Calculated properties

ordered Hf0.5Zr0.5O2 (Pc), H(i)-Ta(Hf) pair, polar orthorhombic phase, Hf and Zr in alternate (001) planes, charge -1, spin 1/2, about C1 symmetry, nucleus: O with 1 Ta at 2.05 Å, 2 Zr at 2.05 to 2.13 Å and 1 H at 2.28 Å, 2.05 Å from the atom with the most spin
functional: DD-PBE0 on HSE06 geometries
isotropic ¹⁷O hyperfine coupling a: -1.74 MHz
axial ¹⁷O hyperfine coupling b (A∥ = a + 2b): -5.58 MHz
quadrupole coupling eQVzz/h of ¹⁷O: 2.56 MHz
net spin on the atom (in its Voronoi cell): 0.052 electrons

free-standing rutile (P42/mnm) GeO2(110) slab with 6 cation layers, 2 Al_Ge and 1 V_O in a bare 2×1 cell of 36 Å², dopants in the first subsurface cation layer
functional: PBEsol on r2SCAN+rVV10 geometries
remark: not checked against measurements
solution energy (taking up corundum and giving off rutile GeO2): 0.528 eV per Al
change on doping in the vacuum-level step (face near the dopants minus far face): -2.01 eV

amorphous ZrF4, reaction Zr(NMe2)3* + F* + Ga(NMe2)3(g) → Zr(NMe2)4* + GaF(NMe2)2(g) at a top Zr atom (originally bonded to 6 F), 1.39 nm² cell
functional: rev-vdW-DF2//r2SCAN+rVV10
remark: not checked against measurements; a state may be metastable; one site of one small amorphous model
reaction energy of the ligand's uptake: 1.31 eV

ferroelectric orthorhombic HfO2, Sr(Hf)-N(O) pair, charge +1, at a 3-fold site of O, C1 symmetry, local vibrational mode: the only one
functional: PBEsol at r2SCAN's lattice
remark: its lab check passed, but had no case like this; the structure may be metastable in r2SCAN
harmonic wavenumber: 935 cm-1

clean anatase-TiO2(101) slab, F atom (in C4F6; bonded to C; F-C 1.30 Å) of reacted hexafluorobutadiene (rearranged), adsorbed at an areal density of 0.86/nm²
functional: r2SCAN on r2SCAN+rVV10 geometries
remark: other products may be lower
Bader charge of F (ground state): -0.65 e
Bader charge of F (with the core hole, counting its charge): 0.07 e
adsorbate's gain of Bader electrons with the core hole (which overstates the charge transfer): 0.06

cubic Y2O3 (Ia-3), Ti on Y's site, charge +2, spin 1/2, on the Y site with 6 O at a mean 2.28 Å, about C1 symmetry, nucleus: O with 1 Ti at 1.96 Å and 3 Y at 2.39 to 2.53 Å, 2.94 Å from the atom with the most spin
functional: HSE06
net p spin on the atom (in its PAW sphere): 0.034 electrons

amorphous In-Ga-Zn oxide (In:Ga:Zn = 3:2:1), In atom (bonded to 6 O at 2.10 to 2.52 Å), defect-free, quenched sample 7
functional: HSE06 on r2SCAN geometries
remark: such values missed their lab check, which had only other elements; a learned potential made the glass; the sign means little, as η is near 1
quadrupole coupling C_Q of ¹¹⁵In: -212 MHz

•N≡Ga3 dangling bond with an added F, near the interface of SiO2 on polar-face GaN, 1.1 Å deep in GaN, interface 2, N-face (000-1) GaN/SiO2
functional: r²SCAN
remark: one site in one model; the site was built around H, so may be tight; a lower structure may be missing; not checked against measurements
binding energy (positive if bound) relative to a free F atom (charge 0 before and after): 2.32 eV
binding energy (positive if bound) relative to a free F atom (Fermi level at the VBM of GaN): 2.32 eV
binding energy (positive if bound) relative to a free F atom (Fermi level at mid-gap of GaN): 2.23 eV

a-InGaZnO (In:Ga:Zn = 1:3:6), O atom (bonded to 4 Zn; 3.88 Å from the defect) at an O vacancy (charge +2; the missing O was bonded to 1 Ga and 3 Zn; nearest metals Zn at 2.2 Å, Ga at 2.3 Å, Zn at 2.5 Å, Zn at 2.6 Å and Ga at 3.1 Å)
functional: HSE06 on r2SCAN geometries
remark: such values missed their lab check; a learned potential made the glass; includes a lasting rearrangement of the glass
quadrupole coupling C_Q of ¹⁷O: 2.22 MHz

bare Mo(110), band of the bend of CH bonded to two C and two Mo (mixed with the skeletal bend at CH bonded to two C and two Mo; the 7th highest in wavenumber of 7 such; 3 modes per cell) at the reacting site after the step RuCp2 → Ru(C5H5)* + C5H5*, 1.1 nm² cell
functional: r2SCAN+rVV10
remark: the product may have lower forms
share of the named motion in the band: 58 %

Hf0.5Zr0.5O2:Er (6.25 cat%) in the monoclinic P21/c phase with compensating V_O on 1.56% of sites, in-plane lattice fixed to the polar phase's (001) plane at -2% biaxial strain, most stable orientation of this phase, one Hf15Zr15Er2O63 special quasirandom structure
functional: LDA
remark: not checked against measurements
energy relative to the polar Pca21 film: -16.8 meV per formula unit

the aqueous cleavage of the Si-O bond of SiF3-OSi(OH)3 (a cluster model of SiO2) by HF2⁻, 1 further explicit water, etchant at 1 mol/L, associative path
functional: ωB97M-V/C-PCM//B3LYP-D4
remark: this method missed its lab check; the change with temperature is unreliable; with so few waters the barrier may be far off
log10 of the Eyring rate per bond in s⁻¹ (80 °C, 1 mol/L of etchant): 6.0

elementary reaction Al(C2H5)3F(ads) + ZrF3(ads) → Al(C2H5)2F(ads) + Zr(C2H5)F3(ads) on the Al-terminated (110) surface of ZrAl3 (D0_23)
functional: r2SCAN+rVV10//rev-vdW-DF2
remark: the same calculation in rev-vdW-DF2 missed its lab check; the path's real top is probably higher; only an estimate, as no saddle converged
activation barrier from the separately adsorbed reactants: 0.09 eV

gaseous Al(allyl)Me2, name: (allyl)dimethylaluminium
functional: G0W0@ωB97X-D3(BJ)//ωB97X-D3(BJ)
remark: not checked against measurements
binding energy of occupied level 8 (counted from the highest, with levels of like energy grouped): 16.4 eV
binding energy of occupied level 9 (counted from the highest, with levels of like energy grouped): 18.7 eV
binding energy of occupied level 10 (counted from the highest, with levels of like energy grouped): 21.6 eV
binding energy of occupied level 11 (counted from the highest, with levels of like energy grouped): 21.9 eV
binding energy of occupied level 12 (counted from the highest, with levels of like energy grouped): 25.4 eV

pristine TiN(100), ordered monolayer of the phosphonic acid C11H23O3P (R-PO(OH)2 → RPO3H* + ½ H2, R = undec-10-enyl), 2-molecule cell, 4.48 molecules/nm²
functional: rev-vdW-DF2
remark: this kind of calculation missed its lab check; such changes were mostly too negative
change in work function on coating: 0.70 eV

an extra Y atom in hydrogenated amorphous silicon, with 10% H, charge +3, Fermi level at mid-gap, mean over cells' lowest sites
functional: r²SCAN
remark: not checked against measurements; a learned potential made the glass; the glass settled further in some cells
solution energy (against bulk Y): -0.24 eV
solution energy (against a free Y atom): -4.35 eV

first intermediate in the aqueous cleavage of the Si-Si bond of SiH(NH2)2-SiH3 (a cluster model of silicon-rich nitride) by water, 3 further explicit waters, in pure water, associative path; at this point: adduct
functional: ωB97M-V/SMD//B3LYP-D4
Si-Si Wiberg bond order (bond to the leaving group): 0.92
intrinsic atomic orbital charge on the central Si: 1.15 e
intrinsic atomic orbital charge on the leaving Si: 0.28 e
Si-O Wiberg bond order (new bond): 0.57

amorphous gallium-zinc oxide (1:5 Ga:Zn), nearest metal to an H on metal at an O vacancy holding two H (charge 0)
functional: LAK on r2SCAN geometries
remark: such values missed their lab check; a learned potential made the glass; most sites include a lasting rearrangement of the glass
size of the quadrupole coupling C_Q of ⁶⁷Zn (mean over 10 sites where that is Zn): 22.4 MHz
size of the quadrupole coupling C_Q of ⁶⁷Zn (lowest of 10 sites where that is Zn): 14.9 MHz
size of the quadrupole coupling C_Q of ⁶⁷Zn (highest of 10 sites where that is Zn): 45.8 MHz
scatter (1σ) of the size of the quadrupole coupling C_Q of ⁶⁷Zn (over 10 sites where that is Zn): 11.1 MHz
size of the quadrupole coupling C_Q of ⁷¹Ga (mean over 6 sites where that is Ga): 13.8 MHz
size of the quadrupole coupling C_Q of ⁷¹Ga (lowest of 6 sites where that is Ga): 6.5 MHz

product adduct in the gas-phase ligand-exchange reaction of WCl5 with Ga(CH3)3 to give W(CH3)Cl4 and Ga(CH3)2Cl, spin doublet
functional: ωB97X-D3(BJ)
Ga-Cl distance (bond that the reaction forms): 2.34 Å
Ga-Cl Mayer bond order (bond that the reaction forms): 0.56

amorphous indium-zinc oxide (1:2 In:Zn), O atom (bonded to 1 In and 3 Zn; 3.40 Å from the defect) at interstitial H (charge +1; as a hydroxyl; nearest metals Zn at 2.4 Å, Zn at 2.4 Å, Zn at 2.5 Å, Zn at 2.6 Å and In at 2.8 Å)
functional: r²SCAN
remark: not checked against measurements; a learned potential made the glass; without the cell's charged background, about 0.2 eV higher per unit of positive charge; with the core hole its sign may differ
initial-state O 1s binding-energy shift (relative to its element's mean in the defect-free film): 0.48 eV
initial-state O 1s binding-energy shift (relative to the same atom without the defect): 0.27 eV

iPrOH adsorbed on bare wurtzite ZnO(10-10), non-dissociative adsorption, θ = 0.75 nm⁻²
functional: r2SCAN+rVV10
net Bader charge on the adsorbate: 0.04 e
vacuum level shift on adsorption: -0.58 eV

alpha-Al2O3, v(Al)-Hf(Al) pair, charge -3, spin 1/2, about C1 symmetry, nucleus: Al with 6 O at 1.81 to 2.00 Å, 3.42 Å from the atom with the most spin
functional: r2SCAN on HSE06 geometries
remark: the isotropic part lacks core polarization
isotropic ²⁷Al hyperfine coupling a: 19.9 MHz
axial ²⁷Al hyperfine coupling b (A∥ = a + 2b): 0.86 MHz

the reaction 5 Ti(N(CH3)2)2Cl2(g) + 19 SiH2Cl2(g) → Ti5Si3(s) + 16 SiHCl3(g) + 10 CH3NCH2(g) + 16 H2(g)
functional: ωB97M(2) with measured sublimation enthalpies and rev-vdW-DF2's formation energy of the solid
remark: the same calculation in ωB97M-V missed its lab check
reaction enthalpy at 298 K: 12.20 eV

clean W(110), reaction Et* + H* → C2H6 (ligand's removal by adsorbed hydrogen; following C2H6 → Et* + H*), slab model with a 1.13 nm² lateral cell
functional: r2SCAN+rVV10
Bader charge of the reacting H atom at the transition state: -0.18 e